{"compound": "Ba(NH₃)₂S₂", "space_group": "#2", "method": "hybrid DFT (HSE06)", "theoretical minimum direct band gap [eV]": 3.13, "theoretical energy gap including spin-orbit interaction [eV]": 2.86}
{"compound": "Zr₃Ir₂Zn", "space_group": "#123", "method": "DFT (r2SCAN)", "free-carrier plasma frequency [eV]": 4.86, "root-mean-square Fermi velocity [×10⁵ m/s]": 5.11, "ρλ [×10⁻¹⁶ Ω m²]": 11.1, "minimum plasma energy ħω_p [eV]": 3.35, "maximum plasma energy ħω_p [eV]": 5.47, "ρλ product along the best axis [×10⁻¹⁶ Ω m²]": 8.86}
{"compound": "Na₃Yb₂CrO₆", "space_group": "#12", "method": "r2SCAN+U", "net magnetic moment μ [μB per atom]": 0.00}
{"compound": "Sr₃Ca₁₂Y", "space_group": "#123", "method": "DFT (r2SCAN)", "net magnetic moment μ [μB per atom]": 0.00}
{"compound": "ordered Al₂CSe₀.₅S₀.₅", "space_group": "#82", "method": "r2SCAN shifted to the HSE06 gap", "zero-frequency electronic refractive index": 2.48, "ε_inf": 6.13, "n at 589 nm": 2.59, "optical birefringence (λ → ∞)": 0.068, "double refraction for 589 nm light": 0.078, "direct absorption onset at α = 1 μm⁻¹ [eV]": 3.79}
{"compound": "V₃Cu₂", "space_group": "#139", "method": "DFT (r2SCAN)", "D(E_F) [per eV per atom]": 0.62}
{"compound": "TiCr₆P₄", "space_group": "#187", "method": "DFT (r2SCAN)", "mean atoms-in-molecules (AIM) charge on Ti [e]": 1.44, "mean atoms-in-molecules (AIM) charge on Cr [e]": 0.70, "mean atoms-in-molecules (AIM) charge on P [e]": -1.41}
{"compound": "PrYCu₂O₂S₂", "space_group": "#99", "method": "DFT (r2SCAN)", "nearest-neighbour Y–O distance [angstrom]": 2.22, "nearest-neighbour Pr–O distance [angstrom]": 2.34, "nearest-neighbour Cu–S distance [angstrom]": 2.37}